* V2AlC MAX phase [P63/mmc]: r2SCAN meta-GGA D(E) averaged from about 0.4 eV below to about 0.4 eV above E_F 0.535 states/eV per atom
* ordered NbAs0.5P0.5 [Imm2], Ge-on-As substitution (GeAs), 20% Ge: DFT (PBEsol) (remark: doubtful) D(E) averaged from about 0.4 eV below to about 0.4 eV above E_F 0.345 states/eV per atom
* HgCuBa2S4 [P4/mmm]: r2SCAN+SOC (remark: doubtful) D(E) averaged from about 0.4 eV below to about 0.4 eV above E_F 0.109 states/eV per atom
* Mo4Nb2Ti [Cm], Hf-on-Nb substitution (HfNb) (14-fold site), 1 in 8: DFT-LDA D(E) averaged from about 0.4 eV below to about 0.4 eV above E_F 0.848 states/eV per atom
* TaPtSe4 [C2/c]: DFT-LDA D(E) averaged from about 0.4 eV below to about 0.4 eV above E_F 0.504 states/eV per atom
* CGe4Si7 [Cm]: GFN1-xTB (tight binding) D(E) averaged from about 0.4 eV below to about 0.4 eV above E_F 0.140 states/eV per atom
* rocksalt GdSb: r2SCAN meta-GGA D(E) averaged from about 0.4 eV below to about 0.4 eV above E_F 0.107 states/eV per atom, spin polarization around the Fermi energy 23.70 %, highest spin magnetic moment among all atomic sites 7.041 μ_B
* InBAl2Sb4 [Pmm2]: DFT (PBEsol) D(E) averaged from about 0.4 eV below to about 0.4 eV above E_F 0.061 states/eV per atom
* PbSiGe2 [P3m1], neutral Si on the Ge site (SiGe) (next to 1 Pb and 3 Si), 32-atom cell: DFT (PBE) D(E) averaged from about 0.4 eV below to about 0.4 eV above E_F 0.174 states/eV per atom
* MoNbS4, As-on-S substitution (AsS) (next to 2 Mo and 1 Nb) in a sheet, 6.25% As: DFT (PBEsol) (remark: doubtful: the average over energy may be far from the value at the Fermi level itself, and can even change the other way) D(E) averaged from about 0.4 eV below to about 0.4 eV above E_F 0.506 states/eV per atom
* Al6Cu3IrRu4 [Amm2]: LDA (VWN) D(E) averaged from about 0.4 eV below to about 0.4 eV above E_F 0.495 states/eV per atom
* anatase-type IrO2, neutral interstitial Ir (Ir(i)), 30-atom cell: r2SCAN+D3(BJ)-ATM D(E) averaged from about 0.4 eV below to about 0.4 eV above E_F 0.421 states/eV per atom
* Zr3CN [R3c]: r2SCAN meta-GGA D(E) averaged from about 0.4 eV below to about 0.4 eV above E_F 0.579 states/eV per atom
* Zr2CS MAX phase: MS2 D(E) averaged from about 0.4 eV below to about 0.4 eV above E_F 0.233 states/eV per atom
* MoW2NbS8 [P-6m2]: r2SCAN+D3(BJ) (remark: doubtful) D(E) averaged from about 0.4 eV below to about 0.4 eV above E_F 0.183 states/eV per atom
* MoWTa2N4 [P-6m2], Hf-on-W substitution (HfW), 1 in 4: r2SCAN meta-GGA D(E) averaged from about 0.4 eV below to about 0.4 eV above E_F 0.305 states/eV per atom